{"compound": "monoclinic hafnium oxide", "space_group": "P2₁/c", "system": "interstitial Ti, charge +2, atom: Hf with 7 O at 2.07 to 2.25 Å and 1 Ti at 2.53 Å, 2.5 Å from the defect", "method": "HSE06 ΔSCF on r²SCAN geometries", "remark": "such values missed their lab check, which had only other elements; the ground state's spin is unsure; the frozen core may make Hf's shifts 10 to 20% too large; less sure, as charge may have moved towards the hole", "Hf 4f core-level binding energy shift from the defect-free crystal [eV]": -0.36}
{"compound": "ordered Hf₀.₅Zr₀.₅O₂", "space_group": "Pc", "system": "O vacancy paired with interstitial H, polar orthorhombic phase, Hf and Zr in alternate (001) planes, charge +1, on the O site with 2 Hf at 2.04 to 2.14 Å and 1 Zr at 2.17 Å, atom: Hf with 1 H at 2.10 Å and 6 O at 2.10 to 2.20 Å, 2.1 Å from the defect", "method": "HSE06 ΔSCF on r²SCAN geometries", "remark": "such values missed their lab check, which had only other elements; the H fills the vacancy; the frozen core may make Hf's shifts 10 to 20% too large", "Hf 4f core-level binding energy shift from the defect-free crystal [eV]": 0.32}
{"compound": "amorphous HfO₂ sandwiched between TiN(001) electrodes with 5.2 additional O atoms/nm²", "system": "Hf atom (bonded to 5 O at 2.00 to 2.14 Å and 1 F at 2.06 Å; bonded to the added F; 3.1 Å into the amorphous HfO2 from the electrode's outer plane) at interstitial F (2.5 Å into the amorphous HfO2 from the electrode's outer plane) in a stack", "method": "LAK ΔSCF on r²SCAN geometries", "remark": "atoms' shifts narrowly missed their lab check; one small model of the interface; the stack has a lower, rebuilt form; includes a wider rearrangement of the stack; atoms move off their sites; the shift's zero is unsure by a few tenths of an eV; the frozen core made Hf's shifts 21% too large in test molecules", "Hf 4f core-level shift relative to the mean binding energy 3 to 5.5 Å from the metal in defect-free amorphous HfO₂ [eV]": -0.10}
{"compound": "amorphous InGaZn₄O₇ capped with amorphous HfO₂", "system": "Hf atom (bonded to 8 O at 2.03 to 2.75 Å; 3.7 Å into the amorphous HfO2 from the interface) in a stack", "method": "r²SCAN ΔSCF on HSE06 geometries", "remark": "atoms' shifts narrowly missed their lab check; one small model of the interface; the frozen core made Hf's shifts 21% too large in test molecules", "Hf 4f core-electron binding energy shift (ΔCEBE), with the a-HfO₂ interior average set to zero [eV]": 0.34}
{"compound": "m-HfO₂(001) on a-SiO₂", "system": "Hf atom (bonded to 7 O at 1.93 to 2.63 Å and 1 H at 1.96 Å; bonded to the added H; 1.3 Å into the monoclinic HfO2 from the interface) at interstitial H (charge -1; 1.2 Å into the monoclinic HfO2 from the interface) in a stack", "method": "PBEsol ΔSCF on HSE06 geometries", "remark": "atoms' shifts narrowly missed their lab check; one small model of the interface; the frozen core made Hf's shifts 21% too large in test molecules", "ΔEB(Hf 4f) relative to the average inside defect-free monoclinic HfO₂ [eV]": -0.68, "Hf 4f core-level shift in the initial-state approximation, referenced to the average over interior sites of defect-free m-HfO₂ [eV]": -0.72, "final-state component of the Hf 4f CLS vs. the mean line in the interior of pristine m-HfO₂ [eV]": 0.04}
{"compound": "Hf₀.₅Zr₀.₅O₂ on Si(001) with an interfacial SiO₂ layer", "system": "Hf atom (bonded to 6 O at 1.95 to 2.48 Å; 0.8 Å into the amorphous SiO2 from the SiO2/Hf0.5Zr0.5O2 interface nearest the channel's lower face) in a stack", "method": "r²SCAN ΔSCF on HSE06 geometries", "remark": "atoms' shifts narrowly missed their lab check; one small model of the interface; a final state kept from drawing electrons into an empty level; the frozen core made Hf's shifts 21% too large in test molecules; includes this model's interface dipole", "Hf 4f core-electron binding energy shift (ΔCEBE), with the a-Hf₀.₅Zr₀.₅O₂ interior average set to zero [eV]": 0.57}
{"compound": "amorphous Al₂O₃ capped with amorphous HfO₂", "system": "Hf atom (bonded to 7 O at 2.05 to 2.37 Å; 2.9 Å from the defect's centre; 3.1 Å into the amorphous HfO2 from the interface) at an O vacancy (charge +1; spin moment 1 μB; 1.7 Å into the amorphous HfO2 from the interface) in a stack", "method": "HSE06 ΔSCF", "remark": "atoms' shifts narrowly missed their lab check; one small model of the interface; the mean of any spin-split line; includes a wider rearrangement of the stack; the carrier is trapped on other atoms nearby; includes a move of the unpaired electrons, which photoemission may not show; the frozen core made Hf's shifts 21% too large in test molecules", "defect-induced shift in the Hf 4f binding energy of the same atom [eV]": -0.13}
{"compound": "a-HfO₂/ML-MoS₂", "system": "Hf atom (bonded to 5 O at 1.96 to 2.11 Å; 3.3 Å from the defect's centre; 2.1 Å into the amorphous HfO2 from the interface) at an O dangling bond (backed by one Hf) (charge +1; 2.4 Å into the amorphous HfO2 from the interface) in a stack", "method": "PBEsol ΔSCF on HSE06+D3(BJ) geometries", "remark": "atoms' shifts narrowly missed their lab check; one small model of the interface; atoms move off their sites; the frozen core made Hf's shifts 21% too large in test molecules", "defect-induced shift in the Hf 4f binding energy of the same atom [eV]": 0.03, "Hf 4f chemical shift due to initial-state effects, relative to the same atom in the defect-free system [eV]": 0.04, "screening part of the defect-induced Hf 4f core-level shift (same atom, with vs. without the defect) [eV]": -0.01}
{"compound": "a-HfO₂/ML-WSe₂", "system": "Hf atom (bonded to 6 O at 1.98 to 2.32 Å; 4.9 Å into the amorphous HfO2 from the interface) in a stack", "method": "HSE06 ΔSCF on HSE06+D3(BJ) geometries", "remark": "atoms' shifts narrowly missed their lab check; one small model of the interface; the frozen core made Hf's shifts 21% too large in test molecules", "Hf 4f core-electron binding energy shift (ΔCEBE), with the a-HfO₂ interior average set to zero [eV]": -0.34}
{"compound": "amorphous HfO2 on amorphous InGa3Zn2O8", "system": "Hf atom (bonded to 6 O at 2.02 to 2.29 Å; 2.2 Å from the defect's centre; 5.0 Å into the amorphous HfO2 from the interface) at an O vacancy (charge +2; 5.8 Å into the amorphous HfO2 from the interface) in a stack", "method": "PBEsol ΔSCF on HSE06 geometries", "remark": "atoms' shifts narrowly missed their lab check; one small model of the interface; the frozen core made Hf's shifts 21% too large in test molecules", "defect-induced shift in the Hf 4f binding energy of the same atom [eV]": 0.49, "Hf 4f chemical shift due to initial-state effects, relative to the same atom in the defect-free system [eV]": 0.46, "screening part of the defect-induced Hf 4f core-level shift (same atom, with vs. without the defect) [eV]": 0.03}
{"compound": "amorphous InGaZnO₄ capped with amorphous HfO₂", "system": "Hf atom (bonded to 5 O at 1.96 to 2.12 Å; 2.9 Å from the defect's centre; 2.2 Å into the amorphous HfO2 from the interface) at an O vacancy with added H (charge +3; 0.2 Å into the amorphous InGaZnO4 from the interface) in a stack", "method": "HSE06 ΔSCF", "remark": "atoms' shifts narrowly missed their lab check; one small model of the interface; includes a wider rearrangement of the stack; atoms move off their sites; the passivant doesn't stay bonded at the defect; the frozen core made Hf's shifts 21% too large in test molecules", "defect-induced shift in the Hf 4f binding energy of the same atom [eV]": 0.20}
{"compound": "amorphous Hf0.5Zr0.5O2 on amorphous SiO2", "system": "Hf atom (bonded to 7 O at 2.10 to 2.31 Å; 3.0 Å into the amorphous Hf0.5Zr0.5O2 from the interface) in a stack", "method": "PBEsol ΔSCF on HSE06 geometries", "remark": "atoms' shifts narrowly missed their lab check; one small model of the interface; the frozen core made Hf's shifts 21% too large in test molecules", "Hf 4f core-electron binding energy shift (ΔCEBE), with the a-Hf₀.₅Zr₀.₅O₂ interior average set to zero [eV]": 0.25, "initial-state contribution to the Hf 4f core-level shift relative to the mean line inside the amorphous Hf₀.₅Zr₀.₅O₂ [eV]": 0.24, "screening contribution to the Hf 4f binding energy shift relative to the average in the amorphous Hf₀.₅Zr₀.₅O₂ interior [eV]": 0.01}
{"compound": "amorphous In₂O₃ capped with amorphous HfO₂", "system": "Hf atom (bonded to 5 O at 1.99 to 2.25 Å and 1 N at 2.25 Å; bonded to the added N; 0.6 Å into the amorphous HfO2 from the interface) at an O vacancy with added NH (charge 0; 1.0 Å into the amorphous In2O3 from the interface) in a stack", "method": "PBEsol ΔSCF on HSE06 geometries", "remark": "atoms' shifts narrowly missed their lab check; one small model of the interface; the frozen core made Hf's shifts 21% too large in test molecules", "defect-induced shift in the Hf 4f binding energy of the same atom [eV]": 0.01, "Hf 4f chemical shift due to initial-state effects, relative to the same atom in the defect-free system [eV]": 0.07, "screening part of the defect-induced Hf 4f core-level shift (same atom, with vs. without the defect) [eV]": -0.06}